Simulation summary

According to B2GP-PLYP-D3(BJ)//ωB97X-D3(BJ), gaseous MoCp(CO)2⁻ (singlet, anion of: dicarbonyl(cyclopentadienyl)molybdenum) has a triplet energy relative to the singlet (without ZPE) of 0.39 eV. According to PBE0-D3(BJ)//ωB97X-D3(BJ), gaseous In(NMe2)2⁺ (singlet, cation of: bis(dimethylamido)indium) (remark: a ground state's spin is unsure) has a triplet energy relative to the singlet (without ZPE) of 0.04 eV. According to ωB97M-V//ωB97X-D3(BJ), gaseous CHBr (name: bromomethylene) (remark: a ground state's spin is unsure) has a triplet energy relative to the singlet (without ZPE) of 0.26 eV. At the ωB97M-V//ωB97X-D3(BJ) level, gaseous IrO2(OH)2⁻ (singlet, anion of: dihydroxodioxoiridium) shows a triplet energy relative to the singlet (without ZPE) of 0.19 eV. According to PBE0-D3(BJ)//ωB97X-D3(BJ), gaseous IrMeCl⁻ (singlet, rearranged, anion of: chloro(methyl)iridium) (remark: a ground state's spin is unsure) has a triplet energy relative to the singlet (without ZPE) of 0.08 eV. According to r2SCAN-D4//ωB97X-D3(BJ), gaseous MoCp2(OH)⁺ (singlet, cation of: bis(cyclopentadienyl)(hydroxo)molybdenum) has a triplet energy relative to the singlet (without ZPE) of 0.27 eV. According to B2GP-PLYP-D3(BJ)//ωB97X-D3(BJ), gaseous Co(CO)3⁻ (singlet, anion of: tricarbonylcobalt) has a triplet energy relative to the singlet (without ZPE) of 3.67 eV. According to ωB97M-V//ωB97X-D3(BJ), gaseous Me-amd⁺ (singlet, rearranged, cation of: the neutral radical of the N,N'-dimethylacetamidinato ligand) has a triplet energy relative to the singlet (without ZPE) of 0.53 eV. According to r2SCAN-D4//ωB97X-D3(BJ), gaseous LaMe2⁻ (singlet, anion of: dimethyllanthanum) has a triplet energy relative to the singlet (without ZPE) of 0.09 eV. At the PBE0-D3(BJ)//ωB97X-D3(BJ) level, gaseous CClI (name: chloroiodomethylene) shows a triplet energy relative to the singlet (without ZPE) of 0.37 eV. According to r2SCAN-D4//ωB97X-D3(BJ), gaseous Sc(OMe)2⁻ (singlet, anion of: dimethoxoscandium) has a triplet energy relative to the singlet (without ZPE) of 0.27 eV. According to ωB97M-V//ωB97X-D3(BJ), gaseous IrO2I2⁻ (singlet, anion of: diiododioxoiridium) has a triplet energy relative to the singlet (without ZPE) of 0.62 eV. According to B2GP-PLYP-D3(BJ)//ωB97X-D3(BJ), gaseous AlO2⁺ (singlet, rearranged, cation of: aluminium dioxide) (remark: a ground state's spin is unsure) has a triplet energy relative to the singlet (without ZPE) of 0.03 eV. According to PBE0-D3(BJ)//ωB97X-D3(BJ), gaseous TiHCl2⁺ (singlet, cation of: dichlorohydridotitanium) (remark: a ground state's spin is unsure) has a triplet energy relative to the singlet (without ZPE) of 0.22 eV. According to r2SCAN-D4//ωB97X-D3(BJ), gaseous CHCl (name: chloromethylene) (remark: a ground state's spin is unsure) has a triplet energy relative to the singlet (without ZPE) of -0.01 eV. At the PBE0-D3(BJ)//ωB97X-D3(BJ) level, gaseous Ta(O)Me (name: methyloxotantalum) shows a triplet energy relative to the singlet (without ZPE) of 0.03 eV. At the r2SCAN-D4//ωB97X-D3(BJ) level, gaseous Ti(OtBu)3⁻ (singlet, anion of: tris(tert-butoxo)titanium) shows a triplet energy relative to the singlet (without ZPE) of 0.27 eV. At the B2GP-PLYP-D3(BJ)//ωB97X-D3(BJ) level, gaseous MoO2F⁻ (singlet, anion of: fluorodioxomolybdenum) shows a triplet energy relative to the singlet (without ZPE) of 0.24 eV. At the ωB97M-V//ωB97X-D3(BJ) level, gaseous RuOBr⁺ (singlet, cation of: bromooxoruthenium) (remark: a ground state's spin is unsure) shows a triplet energy relative to the singlet (without ZPE) of 0.47 eV and a quintet-state electronic energy relative to the singlet state of 0.53 eV. At the PBE0-D3(BJ)//ωB97X-D3(BJ) level, gaseous Nb(NtBu)(NEt2)2⁻ (singlet, anion of: (tert-butylimido)bis(diethylamido)niobium) shows a triplet energy relative to the singlet (without ZPE) of 0.12 eV. At the PBE0-D3(BJ)//ωB97X-D3(BJ) level, gaseous Rh(PMe3)⁻ (singlet, anion of: (trimethylphosphine)rhodium) (remark: more diffuse functions might bind the anion more; the ion is at best metastable) shows a triplet energy relative to the singlet (without ZPE) of 0.20 eV. At the PBE0-D3(BJ)//ωB97X-D3(BJ) level, gaseous ZrOI⁻ (singlet, anion of: iodooxozirconium) shows a triplet energy relative to the singlet (without ZPE) of 0.04 eV. At the B2GP-PLYP-D3(BJ)//ωB97X-D3(BJ) level, gaseous CoCp(CO)(N2) (name: carbonyl(cyclopentadienyl)(dinitrogen)cobalt) (remark: a ground state's spin is unsure) shows a triplet energy relative to the singlet (without ZPE) of 1.18 eV. At the PBE0-D3(BJ)//ωB97X-D3(BJ) level, gaseous MoCp2Br⁺ (singlet, cation of: bromobis(cyclopentadienyl)molybdenum) (remark: a ground state's spin is unsure) shows a triplet energy relative to the singlet (without ZPE) of -0.04 eV.